Compound; Space group; Functional; Result
ZrNbMo14; Cmmm; DFT (r2SCAN); states at the Fermi level 0.51 per eV per atom
C7H5AgN4; P2_1/c; r²SCAN+rVV10; "electron density of states mass 2.0 m_e; effective density of conduction states at 300 K 7.4e+19 per cm³; distance to the next conduction band 0.20 eV; hole mass 31 m_e; hole density of states mass 21 m_e; effective density of valence states at 300 K 2.4e+21 per cm³"
RaHf(PO4)2; C2/m; DFT (r2SCAN); "electron density of states mass 0.96 m_e; effective density of conduction states at 300 K 2.4e+19 per cm³; distance to the next conduction band 0.51 eV; hole mass 3.3 m_e; hole density of states mass 5.6 m_e; effective density of valence states at 300 K 3.3e+20 per cm³"
LaPtAu; C2/m; DFT (r2SCAN); states at the Fermi level 0.53 per eV per atom